Calculated properties

Calculations on a (010)-oriented surface of NiCu2Al2 intermetallic (Cm, No. 8) (5.3 Å thick film) with WC (remark: doubtful: it includes the strain energy of another functional's geometry) yield an E_surf of 2.10 J/m2.
Calculations on a (110)-oriented surface of CdPo (cadmium polonide) (F-43m, No. 216) (11.8 Å thick film) with PET-MAD-S 1.6 (machine-learned potential) yield an E_surf of 0.28 J/m2.
Calculations on the (100) surface of RuCo2CuAl4 (I4/mmm) (5.9 Å film) with HSE03 (remark: doubtful: it includes the strain energy of another functional's geometry) yield an E_surf of 1.75 J/m2.
With SevenNet-l3i5 (machine-learned potential), we obtain for a (010)-oriented surface of zirconium cobalt silicide Zr2CoSi (Pmc21, No. 26) (10.6 Å thick film) an E_surf of 1.81 J/m2.
Calculations on a (100)-oriented surface of CaMg5Ag2 intermetallic (Immm, No. 71) (9.0 Å thick film) with r2SCAN yield an E_surf of 0.79 J/m2.
With PBEsol, we obtain for a (001)-oriented surface of CsI2Br (cesium bromodiiodide) (Pnma, No. 62) (14.5 Å thick film) an E_surf of 0.10 J/m2.
With r2SCAN+SOC, we obtain for the (100) surface of Pt4CuGa (C2/m) (11.0 Å film) an E_surf of 1.81 J/m2.
Calculations on the (11-20) surface of RbScTe2 (P63/mmc) (8.5 Å film) with HSE06 yield an E_surf of 0.32 J/m2.
With PET-OMat-S (machine-learned potential), we obtain for a (010)-oriented surface of titanium cobalt silicide TiCoSi (P21/m, No. 11) (7.3 Å thick film) an E_surf of 2.50 J/m2.
With LDA, we obtain for a (001)-oriented surface of palladium boride Pd2B (Pnnm, No. 58) (7.8 Å thick film) (remark: doubtful: it includes the strain energy of another functional's geometry) an E_surf of 2.33 J/m2.
With r2SCAN, we obtain for a (010)-oriented surface of SrPtZn intermetallic (Pnma, No. 62) (6.7 Å thick film) an E_surf of 0.92 J/m2.
With HISS, we obtain for the (110) tetragonal iron disilicide surface (9.5 Å thick film) (remark: doubtful: it includes the strain energy of another functional's geometry) an E_surf of 2.36 J/m2.
With PET-OMat-S (machine-learned potential), we obtain for a (010)-oriented surface of lanthanum nickel gallium silicide La2NiGaSi2 (Imm2, No. 44) (6.3 Å thick film) an E_surf of 1.16 J/m2.
Calculations on a (11-20)-oriented surface of zirconium titanium niobium nitride Zr2TiNbN4 (P-6m2, No. 187) (7.6 Å thick film) with r2SCAN yield an E_surf of 2.52 J/m2.
With HSE06, we obtain for the (001) surface of PtPd4Cu4 (I4/mmm) (5.6 Å film) (remark: doubtful: it includes the strain energy of another functional's geometry) an E_surf of 1.50 J/m2.
Calculations on a (10-10)-oriented surface of tantalum tungsten germanide TaWGe (P-62m, No. 189) (6.1 Å thick film) with PET-MAD-S 1.6 (machine-learned potential) yield an E_surf of 2.58 J/m2.
With r2SCAN, we obtain for the (0001) surface of TiZn6 (R-3m) (13.8 Å film) an E_surf of 1.18 J/m2.
Calculations on the (010) surface of Y4AlCl5 (C2/m) (7.5 Å film) with AM05 (remark: doubtful: it includes the strain energy of another functional's geometry) yield an E_surf of 0.68 J/m2.
Calculations on a (100)-oriented surface of europium platinum germanide EuPtGe3 (I4mm, No. 107) (8.9 Å thick film) with PBEsol yield an E_surf of 0.90 J/m2.
Calculations on the (100) surface of BaCuSeF (P4/nmm) (8.3 Å film) with HSE06 yield an E_surf of 0.43 J/m2.
With LDA, we obtain for the (001) NiSbTe surface (P213, No. 198) (9.4 Å thick film) (remark: doubtful: it includes the strain energy of another functional's geometry) an E_surf of 0.64 J/m2.
Calculations on a (100)-oriented surface of HfAu4Ga intermetallic (Cmmm, No. 65) (9.8 Å thick film) with r2SCAN+SOC (remark: doubtful: it includes the strain energy of another functional's geometry) yield an E_surf of 1.06 J/m2.
Calculations on a (100)-oriented surface of calcium rhodium germanide CaRh2Ge2 (P4/nmm, No. 129) (6.3 Å thick film) with r2SCAN yield an E_surf of 1.23 J/m2.
Calculations on the (001) Sr5Se4Te surface (I4/m, No. 87) (12.6 Å thick film) with PBEsol yield an E_surf of 0.37 J/m2.